Simulation summary

r2SCAN meta-GGA predicts that Cl6 Cs3 Ga1 (F-43m) has a shear modulus of 7 GPa and a Young's modulus of 19 GPa.